First-principles data

According to r2SCAN+rVV10, amorphous La90Zr10 oxide (remark: a learned potential made the glass) has a mass density of 6.06 g cm⁻³.